{"formula": "Si (elemental silicon)", "case": "As–vacancy pair, charge 0, spin 1/2, about Cs symmetry, nucleus: Si with 4 Si at 2.36 Å, 5.92 Å from the atom with the most spin, mean of 2 alike", "xc": "DD-PBE0 on HSE06 geometries", "net spin on the atom (in its Voronoi cell) [electrons]": 0.016}